{"formula": "regular Zn-O bond near the interface of an amorphous Al2O3 film on ZnO(11-20)", "case": "0.1 Å into the ZnO from interface 1, total charge 0, reaction: Zn-O + H2 → Zn-H + H-O", "xc": "r²SCAN+rVV10", "remark": "one path at one site in one model; not checked against measurements", "ΔETS vs. neutral site + H2(g) [eV]": 2.34, "EFS − E(site⁰) − E(H2, gas) [eV]": 1.93}